First-principles data

Crystal & System & Theory & Remark & Result \\
\hline
the aqueous cleavage of the Si-H bond of Si(SiH3)(NH2)(OH)-H (a cluster model of silicon with nitrogen) by OH⁻ & 3 further explicit waters, etchant at 1 mol/L, associative path & ωB97M-V/SMD//B3LYP-D4 & this method missed its lab check & Gibbs energy barrier at 25 °C (largest rise from the reactants or any minimum reached first) 44.6 kJ/mol; log10 of the Eyring rate per bond in s⁻¹ (25 °C, 1 mol/L of etchant) 5.0; log10 of the second-order Eyring rate constant per bond in L mol⁻¹ s⁻¹ (25 °C, dilute limit) 5.8 \\
reaction in which the F⁻ anion, accompanied by the NH4⁺ cation, splits the Si–C bond of Si(OSiH3)3–CH3 (a cluster model of a low-dielectric-constant organosilicate) in water & with 3 extra waters treated explicitly, 1 mol L⁻¹ preassembled etchant, direct pathway involving no adduct & r2SCAN-D4/SMD//B3LYP-D4 & this method missed its lab check & Gibbs energy barrier at 25 °C (largest rise from the reactants or any minimum reached first) 172.4 kJ/mol; log10 of the Eyring rate per bond in s⁻¹ (25 °C, 1 mol/L of preassociated etchant) -17.4 \\
the aqueous cleavage of the Si-Si bond of SiH2(OH)-SiH2CH3 (a cluster model of carbon-doped silicon) by HF2⁻ & 3 further explicit waters, etchant at 1 mol/L, associative path & PBE0-D3(BJ)/SMD//B3LYP-D4 & this method missed its lab check & Gibbs energy barrier at 25 °C (largest rise from the reactants or any minimum reached first) 92.5 kJ/mol; log10 of the Eyring rate per bond in s⁻¹ (25 °C, 1 mol/L of etchant) -3.4 \\
the aqueous cleavage of the Si-N bond of SiF3-N(SiH3)2 (a cluster model of silicon nitride) by HF2⁻ with NH4⁺ & 3 further explicit waters, etchant at 1 mol/L, its parts already together, an alternative to the lowest path found, associative path & LC-ωPBE-D3(BJ)/SMD//B3LYP-D4 & this method missed its lab check; rough, as a constrained structure stands in for a saddle; ωB97M-V's Si-N barriers are far below those from measured etch rates & Gibbs energy barrier at 25 °C (largest rise from the reactants or any minimum reached first) 36.3 kJ/mol \\
HF-induced splitting of the Si–N bond in a water-solvated silicon nitride cluster (Si(NH2)3-NHSiF3) & associative pathway, 3 additional explicit waters, etchant concentration 1 mol/L & ωB97M-V/SMD//B3LYP-D4 & this method missed its lab check; probably overstates the barrier, as another protonated group would leave first; ωB97M-V's Si-N barriers are far below those from measured etch rates & Gibbs energy barrier at 25 °C (largest rise from the reactants or any minimum reached first) 86.9 kJ/mol; log10 of the Eyring rate per bond in s⁻¹ (25 °C, 1 mol/L of etchant) -2.4; log10 of the second-order Eyring rate constant per bond in L mol⁻¹ s⁻¹ (25 °C, dilute limit) 7.2 \\
In–Sb bond cleavage in InCl2(H2O)-SbH2 (a cluster model of InSb) by OH⁻ in aqueous solution & 3 further explicit waters, etchant at 1 mol/L, an alternative to the lowest path found, hydrolysis & r2SCAN-D4/SMD//B3LYP-D4 & this method missed its lab check; the metal has fewer neighbors than in many solids, so may react far more easily than its film; the metal may hold too few waters; ωB97M-V's barriers on metals are below measured ones & Gibbs energy barrier at 25 °C (largest rise from the reactants or any minimum reached first) 132.7 kJ/mol \\
Si–N bond cleavage in Si(NH2)3-N(SiH3)2 (a silicon nitride cluster model) by OH⁻ with N(CH3)4⁺ in aqueous solution & reactants plus 3 explicit H2O, preformed etchant complex conc. 1 M, associative mechanism & ωB97M-V/C-PCM//B3LYP-D4 & this method missed its lab check; ωB97M-V's Si-N barriers are far below those from measured etch rates & Gibbs energy barrier at 25 °C (largest rise from the reactants or any minimum reached first) 56.1 kJ/mol; log10 of the Eyring rate per bond in s⁻¹ (25 °C, 1 mol/L of preassociated etchant) 3.0 \\
OH⁻-induced splitting of the Si–N bond of the water-solvated silicon nitride cluster Si(OH)3-NHSi(OH)3 & associative pathway, 3 additional explicit waters, etchant concentration 1 mol/L & LC-ωPBE-D3(BJ)/SMD//B3LYP-D4 & this method missed its lab check; ωB97M-V's Si-N barriers are far below those from measured etch rates & Gibbs energy barrier at 25 °C (largest rise from the reactants or any minimum reached first) 46.2 kJ/mol; log10 of the Eyring rate per bond in s⁻¹ (25 °C, 1 mol/L of etchant) 4.7 \\
cleavage of the Si-N bond in Si(OH)2F-NHSiH3 (a Si3N4 model cluster) by aqueous F⁻ & associative pathway, 3 additional explicit waters, etchant concentration 1 mol/L & DLPNO-CCSD(T)/CBS//B3LYP-D4 plus ωB97M-V/SMD solvation & this method missed its lab check; ωB97M-V's Si-N barriers are far below those from measured etch rates & Gibbs energy barrier at 25 °C (largest rise from the reactants or any minimum reached first) 62.0 kJ/mol; log10 of the Eyring rate per bond in s⁻¹ (25 °C, 1 mol/L of etchant) 1.9 \\
the aqueous cleavage of the Ge-Si bond of Ge(OSiH3)3-SiH3 (a cluster model of SiGe under its native oxide) by water & 3 further explicit waters, in pure water, direct path with no adduct & PBE0-D3(BJ)/SMD//B3LYP-D4 & this method missed its lab check; ωB97M-V's barriers for Ge and SiGe are far above those from measured etch rates & Gibbs energy barrier at 25 °C (largest rise from the reactants or any minimum reached first) 172.7 kJ/mol; log10 of the Eyring rate per bond in s⁻¹ (25 °C, in pure water) -17.5 \\
Si–Ge bond cleavage in SiHF2-GeH3 (a cluster model of SiGe) by OH⁻ in aqueous solution & 3 additional explicit waters, etchant concentration 1 mol/L, associative mechanism, alternative to the lowest-energy path located & ωB97M-V/C-PCM//B3LYP-D4 & this method missed its lab check; rough, as a constrained structure stands in for a saddle; ωB97M-V's barriers for Ge and SiGe are far above those from measured etch rates & Gibbs energy barrier at 25 °C (largest rise from the reactants or any minimum reached first) 46.1 kJ/mol \\
HF2⁻-induced splitting of the Si–N bond of the water-solvated silicon nitride cluster Si(NH2)(OH)2-N(SiH3)2 & associative pathway, 3 additional explicit waters, etchant concentration 1 mol/L & ωB97M-V/C-PCM//B3LYP-D4 & this method missed its lab check; probably overstates the barrier, as another protonated group would leave first; ωB97M-V's Si-N barriers are far below those from measured etch rates & Gibbs energy barrier at 25 °C (largest rise from the reactants or any minimum reached first) 62.5 kJ/mol; log10 of the Eyring rate per bond in s⁻¹ (25 °C, 1 mol/L of etchant) 1.8 \\